Simulation summary

formula, system, theory, remark, reaction energy (to the separated products) [eV]
amorphous HfO2 with 6.7 OH per nm², "reaction CH3O3S* + H* → MeSO3H at a full inhibitor layer of methanesulfonic acid (bound by MeSO3H + OH* → CH3SO3* + H2O; 4.2 per nm²), 1.19 nm² cell", HSE06-D3(BJ)//r2SCAN+rVV10, r2SCAN+rVV10 missed its lab check on layers' densities and losses; one patch of a glass that a learned potential made, 2.38